First-principles data

With RPBE, we obtain for an ordered alloy formed by replacing 1 out of every 8 Al atoms with Zn in AlN (aluminum nitride) (P6₃mc) (hexagonal wurtzite, P3m1-symmetric Al₇ZnN₈ cell with no net charge, shear deformation in the (101̄0)[1̄21̄0] system, otherwise stress-free) (remark: not checked against measurements; the magnetic moment jumps along the path; earlier instabilities weren't tested) an ideal shear strength (first peak of the true stress) of 15.4 GPa, an engineering shear strain at the peak stress of 24.5 % and a change in the ideal shear strength from the pure host's of -14.2 %.
Calculations on an ordered alloy formed by replacing 1 out of every 8 Ga atoms with B in GaAs (gallium arsenide) (F4̄3m) (Ga₇BAs₈ (F4̄3m), uncharged cell, pure shear stress on (111) along [112̄], other stresses zero) with HSE06 on r²SCAN geometries (remark: not checked against measurements; a rough estimate, from a coarse k-mesh; earlier instabilities weren't tested) yield an ideal shear strength (estimated at r2SCAN's peak strain) of 7.09 GPa.
Calculations on an ordered alloy formed by replacing 1 out of every 4 Ga atoms with Al in GaN (gallium nitride) (P6₃mc) (wurtzite-type, uncharged Ga₃AlN₄ cell with P3m1 symmetry, Al ordered into full (0001) monolayers, shear plane (101̄0), shear direction [1̄21̄0], stress-free in all other components) with GGA-PBEsol (remark: not checked against measurements; earlier instabilities weren't tested) yield an ideal shear strength (first peak of the true stress) of 18.8 GPa, an engineering shear strain at the peak stress of 26.3 % and a change in the ideal shear strength from the pure host's of -2.0 %.
Calculations on an ordered alloy formed by replacing 1 out of every 16 Si atoms with Be in Si (Fd3̄m) (Si₁₅Be (F4̄3m), uncharged cell, pure shear stress on (111) along [112̄], other stresses zero) with GGA-PBEsol (remark: not checked against measurements; earlier instabilities weren't tested) yield an ideal shear strength (first peak of the true stress) of 6.11 GPa, an engineering shear strain at the peak stress of 31.5 % and a change in the ideal shear strength from the pure host's of -8.8 %.